{"formula": "4H-silicon carbide", "case": "F–N complex (F_C–N_C), 4H host, C1-symmetric defect of net charge -1", "xc": "PBEsol at r2SCAN's lattice", "bond length F-Si (the shortest at the defect) [Å]": 1.659, "mean distance from N to 2 Si neighbours (for the defect's N) [Å]": 1.755}
{"formula": "aminated m-HfO2(001) with 3.8 bridging NH2/nm² and 3.8 bridging OH/nm²", "case": "F atom (bonded to Si, and to Hf of the surface) of intact adsorbed SiF4, coverage 0.95 × 10¹⁴ cm⁻²", "xc": "r2SCAN+rVV10", "remark": "the surface is metastable, as it has a lower form", "bond length F-Si [Å]": 1.81, "bond length F-Hf (to the surface) [Å]": 2.24, "height above the adsorbate-free surface's top heavy atom [Å]": 0.8}
{"formula": "SiO2(101) (α-cristobalite, 4.9 F nm⁻²)", "case": "surface F atom (bonded to Si, and to Hf of the adsorbate; level with the adsorbate-free surface's top heavy atom) beside intact adsorbed Hf(NEtMe)4, coverage 0.61 × 10¹⁴ cm⁻²", "xc": "r2SCAN+rVV10", "bond length F-Si [Å]": 1.79, "bond length F-Hf (to the adsorbate) [Å]": 2.26}
{"formula": "tetragonal HfSiO4 (hafnium silicate)", "sg": "I41/amd, No. 141", "case": "F–Si complex (F_O–Si_Hf), C1 geometry, q = 0", "xc": "PBEsol at r2SCAN's lattice", "bond length F-Si (at the defect) [Å]": 1.633}
{"formula": "β-Si3N4(0001) with 6.0 F and 6.0 NH per nm²", "case": "surface F atom (bonded to Si, and to Hf of the adsorbate; level with the adsorbate-free surface's top heavy atom) beside intact adsorbed HfCl4, coverage 0.67 per nm²", "xc": "r2SCAN+rVV10", "bond length F-Si [Å]": 1.63, "bond length F-Hf (to the adsorbate) [Å]": 2.39}